First-principles data

rhombohedral CsTlPb2F6 (R3, #146), neutral V_Pb center (site 1 of 2), 30-atom cell, from the pure elements
functional: PET-MAD-S 1.6 (machine-learned potential)
formation enthalpy: 4.58 eV

NbTi3O8 (Cmmm), neutral Ti vacancy (site 2 of 2), 24-atom cell, from the pure elements
functional: PET-MAD-S 1.6 (machine-learned potential)
formation enthalpy: 10.20 eV